Computed values

wurtzite GaN, Al(Ga)-Be(i) pair, charge +2, Cs symmetry, local vibrational mode: the 5th highest of 10 found about its light atoms, in a phonon gap / DFT-r2SCAN (remark: further local modes may be missing) / proportion of the vibrational mode's kinetic energy carried by an N neighbour 1.67 Å away from the Be of the defect (greater share of 2 such neighbours) 0.18 / fraction of the mode's kinetic energy localized on the defect's Al atom 0.18 / fractional contribution to the kinetic energy of the mode from one nitrogen atom located 1.68 Å from the defect beryllium 0.15 / fraction of the mode's kinetic energy on an N atom 1.67 Å from the defect's Be (smaller fraction of 2 such atoms) 0.14 / fraction of the mode's kinetic energy localized on the defect's Be atom 0.07 / fractional contribution to the kinetic energy of the mode from one nitrogen atom located 1.83 Å from the defect aluminum 0.03
hexagonal La2O3 (space group P-3m1), Si on La's site next to interstitial H, charge 0, Cs symmetry, local vibrational mode: the 2nd highest of 7 / DFT-r2SCAN / fraction of the mode's kinetic energy localized on the defect's H atom 0.84 / fraction of the mode's kinetic energy localized on the defect's Si atom 0.05 / fractional contribution to the kinetic energy of the mode from one oxygen atom located 1.65 Å from the defect silicon 0.04 / inclination to the c axis of the motion of the hydrogen atom in the defect 46 degrees